AlGaSrTe4 (P4/nbm, No. 125); r²SCAN+rVV10; rms displacement at 298 K (Sr, c) 0.149 Å; rms displacement at 298 K (Sr, perpendicular to c) 0.124 Å; rms displacement at 298 K (Ga, c) 0.098 Å; rms displacement at 298 K (Ga, perpendicular to c) 0.121 Å; rms displacement at 298 K (Al, c) 0.094 Å; rms displacement at 298 K (Al, perpendicular to c) 0.122 Å
Ba3CoRu2O9 (Cmcm); r²SCAN+U; rms displacement at 298 K (Ru, a) 0.060 Å; rms displacement at 298 K (Ru, b) 0.061 Å; rms displacement at 298 K (Ru, c) 0.061 Å; rms displacement at 298 K (O, a) 0.091 Å; rms displacement at 298 K (O, b) 0.089 Å; rms displacement at 298 K (O, c) 0.090 Å
Co5AlO8 (R-3m); r²SCAN+U; rms displacement at 298 K (Co, c) 0.055 Å; rms displacement at 298 K (Co, perpendicular to c) 0.056 Å; rms displacement at 298 K (Al, c) 0.053 Å; rms displacement at 298 K (Al, perpendicular to c) 0.060 Å; rms displacement at 298 K (O, c) 0.062 Å; rms displacement at 298 K (O, perpendicular to c) 0.063 Å
Ir2NiF9 (P321, No. 150); r²SCAN+U; rms displacement at 298 K (Ni, c) 0.092 Å; rms displacement at 298 K (Ni, perpendicular to c) 0.091 Å; rms displacement at 298 K (Ir, c) 0.066 Å; rms displacement at 298 K (Ir, perpendicular to c) 0.076 Å; rms displacement at 298 K (F, c) 0.123 Å; rms displacement at 298 K (F, perpendicular to c) 0.115 Å
RhErSi (Pnma, No. 62); r2SCAN; rms displacement at 298 K (Er, a) 0.072 Å; rms displacement at 298 K (Er, b) 0.076 Å; rms displacement at 298 K (Er, c) 0.074 Å; rms displacement at 298 K (Rh, a) 0.071 Å; rms displacement at 298 K (Rh, b) 0.068 Å; rms displacement at 298 K (Rh, c) 0.074 Å
NbCoLaCaO6 (Pc, No. 7); r²SCAN+U; rms displacement at 298 K (O, a) 0.084 Å; rms displacement at 298 K (O, b) 0.086 Å; rms displacement at 298 K (O, c) 0.085 Å
ZnBaCl4 (Pnna, No. 52); r²SCAN+rVV10; rms displacement at 298 K (Cl, a) 0.151 Å; rms displacement at 298 K (Cl, b) 0.182 Å; rms displacement at 298 K (Cl, c) 0.170 Å
Ca2ZnP2 (Cmc21); r2SCAN; rms displacement at 298 K (Ca, a) 0.092 Å; rms displacement at 298 K (Ca, b) 0.100 Å; rms displacement at 298 K (Ca, c) 0.103 Å; rms displacement at 298 K (Zn, a) 0.085 Å; rms displacement at 298 K (Zn, b) 0.104 Å; rms displacement at 298 K (Zn, c) 0.111 Å
ScY7O12 (C2/c, No. 15); r2SCAN; rms displacement at 298 K (O, a) 0.074 Å; rms displacement at 298 K (O, b) 0.074 Å; rms displacement at 298 K (O, c) 0.074 Å
ZrSm2S5 (Pnma, No. 62); r2SCAN; rms displacement at 298 K (S, a) 0.086 Å; rms displacement at 298 K (S, b) 0.080 Å; rms displacement at 298 K (S, c) 0.080 Å
AlPSe (C2/m, No. 12); r²SCAN+rVV10; rms displacement at 298 K (Al, a) 0.140 Å; rms displacement at 298 K (Al, b) 0.099 Å; rms displacement at 298 K (Al, c) 0.123 Å; rms displacement at 298 K (P, a) 0.158 Å; rms displacement at 298 K (P, b) 0.106 Å; rms displacement at 298 K (P, c) 0.121 Å
CdP4 (P2_1/c, No. 14); r2SCAN; rms displacement at 298 K (Cd, a) 0.176 Å; rms displacement at 298 K (Cd, b) 0.176 Å; rms displacement at 298 K (Cd, c) 0.120 Å; rms displacement at 298 K (P, a) 0.093 Å; rms displacement at 298 K (P, b) 0.089 Å; rms displacement at 298 K (P, c) 0.088 Å
Y2Te5O13 (P-1, No. 2); r²SCAN+rVV10; rms displacement at 298 K (O, a) 0.113 Å; rms displacement at 298 K (O, b) 0.107 Å; rms displacement at 298 K (O, c) 0.111 Å
CrZrSi (Pnma, No. 62); r2SCAN; rms displacement at 298 K (Zr, a) 0.061 Å; rms displacement at 298 K (Zr, b) 0.063 Å; rms displacement at 298 K (Zr, c) 0.061 Å; rms displacement at 298 K (Cr, a) 0.069 Å; rms displacement at 298 K (Cr, b) 0.087 Å; rms displacement at 298 K (Cr, c) 0.063 Å
MnBa2O3F (P4/nmm, No. 129); r²SCAN+U; rms displacement at 298 K (Ba, c) 0.087 Å; rms displacement at 298 K (Ba, perpendicular to c) 0.081 Å; rms displacement at 298 K (Mn, c) 0.083 Å; rms displacement at 298 K (Mn, perpendicular to c) 0.066 Å; rms displacement at 298 K (O, c) 0.105 Å; rms displacement at 298 K (O, perpendicular to c) 0.089 Å
orthorhombic CuGeO3; r²SCAN+rVV10; rms displacement at 298 K (O, a) 0.123 Å; rms displacement at 298 K (O, b) 0.073 Å; rms displacement at 298 K (O, c) 0.102 Å
Fe2Ca2O7 (Imma, No. 74); r²SCAN+U; rms displacement at 298 K (Ca, a) 0.076 Å; rms displacement at 298 K (Ca, b) 0.091 Å; rms displacement at 298 K (Ca, c) 0.120 Å; rms displacement at 298 K (Fe, a) 0.059 Å; rms displacement at 298 K (Fe, b) 0.058 Å; rms displacement at 298 K (Fe, c) 0.058 Å
Sc2TiVO6 (R3); r²SCAN+U; rms displacement at 298 K (O, c) 0.074 Å; rms displacement at 298 K (O, perpendicular to c) 0.070 Å
orthorhombic CsPbBr3 (Pnma); r²SCAN+rVV10; rms displacement at 298 K (Br, a) 0.161 Å; rms displacement at 298 K (Br, b) 0.163 Å; rms displacement at 298 K (Br, c) 0.164 Å
CsCd4P3 (P4/mmm); r²SCAN+rVV10; rms displacement at 298 K (Cs, c) 0.146 Å; rms displacement at 298 K (Cs, perpendicular to c) 0.164 Å; rms displacement at 298 K (Cd, c) 0.152 Å; rms displacement at 298 K (Cd, perpendicular to c) 0.115 Å; rms displacement at 298 K (P, c) 0.115 Å; rms displacement at 298 K (P, perpendicular to c) 0.115 Å
Ba2Sc2B4O11 (C2/c, No. 15); r2SCAN; rms displacement at 298 K (B, a) 0.078 Å; rms displacement at 298 K (B, b) 0.081 Å; rms displacement at 298 K (B, c) 0.085 Å; rms displacement at 298 K (O, a) 0.102 Å; rms displacement at 298 K (O, b) 0.098 Å; rms displacement at 298 K (O, c) 0.116 Å
C16H12N2O2 (P-1); r²SCAN+rVV10; rms displacement at 298 K (C, a) 0.169 Å; rms displacement at 298 K (C, b) 0.158 Å; rms displacement at 298 K (C, c) 0.159 Å; rms displacement at 298 K (H, a) 0.221 Å; rms displacement at 298 K (H, b) 0.214 Å; rms displacement at 298 K (H, c) 0.230 Å
AgY3SiS7 (P6_3, No. 173); r2SCAN; rms displacement at 298 K (S, c) 0.089 Å; rms displacement at 298 K (S, perpendicular to c) 0.090 Å
V3LaO9 (P2_1/m, No. 11); r2SCAN; rms displacement at 298 K (O, a) 0.115 Å; rms displacement at 298 K (O, b) 0.110 Å; rms displacement at 298 K (O, c) 0.108 Å
SrCu2B2O6 (I-42m, No. 121); r2SCAN; rms displacement at 298 K (Sr, c) 0.099 Å; rms displacement at 298 K (Sr, perpendicular to c) 0.092 Å; rms displacement at 298 K (Cu, c) 0.154 Å; rms displacement at 298 K (Cu, perpendicular to c) 0.071 Å; rms displacement at 298 K (B, c) 0.127 Å; rms displacement at 298 K (B, perpendicular to c) 0.073 Å
ordered Mg0.5Cd0.5SnP2 (I-4, No. 82); r²SCAN+rVV10; rms displacement at 298 K (P, c) 0.101 Å; rms displacement at 298 K (P, perpendicular to c) 0.099 Å
MnGeB2O6 (R-3, No. 148); r²SCAN+U; rms displacement at 298 K (O, c) 0.081 Å; rms displacement at 298 K (O, perpendicular to c) 0.064 Å
Zn2SnGeAs4 (I-4); r2SCAN; rms displacement at 298 K (Zn, c) 0.109 Å; rms displacement at 298 K (Zn, perpendicular to c) 0.109 Å; rms displacement at 298 K (Sn, c) 0.092 Å; rms displacement at 298 K (Sn, perpendicular to c) 0.095 Å; rms displacement at 298 K (Ge, c) 0.088 Å; rms displacement at 298 K (Ge, perpendicular to c) 0.091 Å
Lu2BaO4 (Cmcm, No. 63); r2SCAN; rms displacement at 298 K (Ba, a) 0.069 Å; rms displacement at 298 K (Ba, b) 0.085 Å; rms displacement at 298 K (Ba, c) 0.080 Å; rms displacement at 298 K (Lu, a) 0.069 Å; rms displacement at 298 K (Lu, b) 0.068 Å; rms displacement at 298 K (Lu, c) 0.066 Å
AlMg30CuO32 (P4/mmm, No. 123); r2SCAN; rms displacement at 298 K (Cu, c) 0.112 Å; rms displacement at 298 K (Cu, perpendicular to c) 0.095 Å; rms displacement at 298 K (Mg, c) 0.064 Å; rms displacement at 298 K (Mg, perpendicular to c) 0.063 Å; rms displacement at 298 K (Al, c) 0.052 Å; rms displacement at 298 K (Al, perpendicular to c) 0.063 Å
Ga8Ag3Er3 (Immm, No. 71); r2SCAN; rms displacement at 298 K (Er, a) 0.084 Å; rms displacement at 298 K (Er, b) 0.095 Å; rms displacement at 298 K (Er, c) 0.080 Å; rms displacement at 298 K (Ag, a) 0.107 Å; rms displacement at 298 K (Ag, b) 0.104 Å; rms displacement at 298 K (Ag, c) 0.098 Å
BiCa4SbO (I4mm, No. 107); r²SCAN+rVV10; rms displacement at 298 K (O, c) 0.169 Å; rms displacement at 298 K (O, perpendicular to c) 0.081 Å